HSE06 gives CaCu₂Al (P6₃/mmc, No. 194) (constrained to the BaCu₂Al lattice) a mean density of states in a window of roughly ±0.2 eV centred on E_F of 0.401 states/eV per atom.

r²SCAN-L gives NbAgRu (P6₃/mmc, No. 194) a mean density of states in a window of roughly ±0.2 eV centred on E_F of 1.202 states/eV per atom.

HSEsol predicts that TiVGe₂Si₂ (C2, No. 5) (constrained to the TiNbGe₂Si₂ lattice) has a mean density of states in a window of roughly ±0.2 eV centred on E_F of 0.271 states/eV per atom.

r²SCAN predicts that ThSiSe (I4/mmm, No. 139) (shear strain of +3% between the [110] and [001] directions) has a mean density of states in a window of roughly ±0.2 eV centred on E_F of 0.110 states/eV per atom, an elastic strain energy of 4.044 meV per atom and a shear component of the stress tensor of 1.823 GPa.

optB86b-vdW predicts that Heusler MnRh2Ge (Fm-3m) has a mean density of states in a window of roughly ±0.2 eV centred on E_F of 0.550 states/eV per atom, a mean Fermi speed of 3.723 10⁵ m/s, a spin polarisation near the Fermi level of 2.35 % and a maximum atom-resolved spin moment of 3.628 μ_B.

HISS predicts that CV₂ (P3̄m1, No. 164) (+2.4% strain applied along the [112̄0] axis) (remark: doubtful: the cells may differ in a second way, such as a distortion that only some of them made, so their differences needn't come from the stated change) has a mean density of states in a window of roughly ±0.2 eV centred on E_F of 0.233 states/eV per atom, a mean Fermi speed of 5.650 10⁵ m/s, an elastic strain energy of -9.719 meV per atom and an applied uniaxial stress (σ > 0 for tension) of 1.594 GPa.

M11-L gives TaCu₃ (P6₃/mmc, No. 194) a mean density of states in a window of roughly ±0.2 eV centred on E_F of 0.801 states/eV per atom.

HSE06 predicts that ScZrRuRh (P4mm, No. 99) (remark: doubtful) has a mean density of states in a window of roughly ±0.2 eV centred on E_F of 0.242 states/eV per atom and a mean Fermi speed of 3.309 10⁵ m/s.

HSE06 gives La₄Mg₃Ga (R3̄m, No. 166) a mean density of states in a window of roughly ±0.2 eV centred on E_F of 0.891 states/eV per atom.

HSE12s gives LaAuGa₂ (R3̄m, No. 166) a mean density of states in a window of roughly ±0.2 eV centred on E_F of 0.392 states/eV per atom and a mean Fermi speed of 6.786 10⁵ m/s.

r²SCAN predicts that LiBC (P6̄m2, No. 187) has a mean density of states in a window of roughly ±0.2 eV centred on E_F of 0.038 states/eV per atom.

HSE06 predicts that CoGe₂ (Fm3̄m, No. 225) has a mean density of states in a window of roughly ±0.2 eV centred on E_F of 0.356 states/eV per atom and a mean Fermi speed of 8.051 10⁵ m/s.